Calculated properties

[r2SCAN] Zn3MgS4 (space group P-43m): volume = 20.3 Å³ per atom
[r2SCAN] Nb10C7 (space group C2/m): volume = 13.0 Å³ per atom